Simulation summary

* LaTa2Fe3 (P4/mmm), (110) surface, 6.4 Å film: DFT-HSE06 (remark: doubtful: it includes the strain energy of another functional's geometry) surface energy σ 0.6 J/m^2
* TaAg4 (I4/m): DFT-PBEsol C<sub>33</sub> 183.2 GPa, C<sub>44</sub> 56.85 GPa, ν<sub>VRH</sub> 0.379, polycrystalline longitudinal sound velocity 4.071 km s⁻¹, transverse sound velocity v<sub>t</sub> of the polycrystalline aggregate 1.798 km s⁻¹, Debye characteristic temperature from elastic data 236.6 K
* KNbO<sub>3</sub> (No. 38), Si at the O position (Si<sub>O</sub>) (6-fold site), 1 in 18: BLYP (remark: doubtful: differences from other cells or methods may come from unequal k-meshes, smearings or other settings) maximum site-projected spin moment 1.096 μB
* K<sub>2</sub>PdS<sub>2</sub> (No. 36): PET-MAD-S 1.6 (machine-learned potential) (remark: without LO-TO splitting) highest Γ-point phonon frequency 333 1/cm
* Fe<sub>3</sub>Co<sub>4</sub>Ge<sub>2</sub> (No. 164): DFT-PBEsol DOS within ~0.4 eV of E<sub>F</sub> 0.824 states/eV per atom, degree of spin polarisation around E<sub>F</sub> -46.88 %, maximum site-projected spin moment 2.783 μB
* W<sub>4</sub>Rh<sub>5</sub>Zn (No. 123), (1 0 1) facet, 5.4 Å film: DFT-HSE06 (remark: doubtful: it includes the strain energy of another functional's geometry) surface energy σ 3.0 J/m^2
* TaVB4 (P6/mmm), (11-20) surface, 4.6 Å film: DFT-HSE06 computed band gap 0.0 eV
* KI (Fm-3m): DFT (LDA) polycrystalline longitudinal sound velocity 2.725 km s⁻¹, transverse sound velocity v<sub>t</sub> of the polycrystalline aggregate 1.454 km s⁻¹, Debye characteristic temperature from elastic data 141.9 K; vs experimental value: longitudinal speed of sound 2.498 km/s (rock salt, single crystal, 300 K, Hill average of single-crystal constants, ultrasonic pulse), transverse speed of sound 1.387 km/s (rock salt, single crystal, 298 K, Hill average of single-crystal constants, ultrasonic pulse), Debye temperature 132 K (rocksalt, calorimetric, low-temperature limit)
* Zr<sub>3</sub>O (No. 182), Ni at the Zr position (Ni<sub>Zr</sub>), 1 in 18: DFT-PBEsol DOS within ~0.4 eV of E<sub>F</sub> 0.727 states/eV per atom
* NbV<sub>3</sub>Te<sub>8</sub> (No. 166), ultrathin sheet, 2 layers: r2SCAN+D3(BJ) magnetization M 0.4 μB/atom
* Rb2CaSn2Se4 (C2/m), (010) surface, 6.2 Å film: DFT-PBEsol (remark: doubtful: the cell's symmetry or starting geometry may have kept it from a lower structure) surface energy σ 0.4 J/m^2
* plumboselite (Pb3SeO5) (Cmc21), sheet, 2 layers: rVV10 computed lowest direct bandgap 2.695 eV
* ordered Sc<sub>4</sub>AsSe<sub>2.5</sub>S<sub>0.5</sub> (No. 71): DFT-PBEsol formation energy per atom -1.7 eV per atom
* ScCuIn (P31m), neutral Cu vacancy (next to 6 In and 3 Sc), 27-atom cell, from the pure elements: r2SCAN+SOC defect formation energy 0.4 eV
* TiCoGe (No. 157): DFT-PBEsol DOS within ~0.4 eV of E<sub>F</sub> 0.784 states/eV per atom, degree of spin polarisation around E<sub>F</sub> 2.15 %, maximum site-projected spin moment 0.116 μB
* LiH<sub>2</sub>AsOF<sub>6</sub> (No. 74), neutral F vacancy (V<sub>F</sub>) (site 1 of 2), 44-atom cell: DD-RSH-CAM (remark: doubtful) computed maximum gap around the Fermi energy 6.683 eV
* Ag2InBS4 (I-4), (100) surface, 5.5 Å film: DFT-HSE06 mean nearest-neighbour distance 2.121 Å, film thickness t from the outermost nuclear positions 4.372 Å, smallest interatomic separation 1.905 Å
* Ru4FeAl5 (P4/mmm): DFT-r2SCAN computed band gap 0.0 eV
* IrRhCuSi (No. 216), neutral Si vacancy (V<sub>Si</sub>), 32-atom cell, from the pure elements: DFT-HSE06 (remark: doubtful: it includes the strain energy of another functional's geometry) defect formation energy 4.8 eV
* HfSnS<sub>4</sub> (No. 26), ultrathin sheet, 2 layers: vdW-DF-cx valence band maximum below the vacuum level 6.5 eV
* BaSrPtGe (No. 160), (11-20) facet, 11.0 Å film: r2SCAN+SOC (remark: doubtful: it includes the strain energy of another functional's geometry) surface energy σ 0.6 J/m^2
* Sc<sub>3</sub>AgRh<sub>2</sub>Ge<sub>3</sub> (No. 38): DFT-r2SCAN formation energy per atom -0.9 eV per atom
* Sc<sub>2</sub>IrNi<sub>3</sub> (No. 166), neutral Ir vacancy (V<sub>Ir</sub>), 24-atom cell: DFT-r2SCAN DOS within ~0.4 eV of E<sub>F</sub> 0.848 states/eV per atom
* Sr<sub>2</sub>Ag<sub>3</sub>Au<sub>3</sub>Ga<sub>8</sub> (No. 71): DFT-PBEsol DOS within ~0.4 eV of E<sub>F</sub> 0.375 states/eV per atom, mixing energy relative to SrAg<sub>3</sub>Ga<sub>4</sub> and SrAu<sub>3</sub>Ga<sub>4</sub> in the P4/mmm structure -1.142 meV atom⁻¹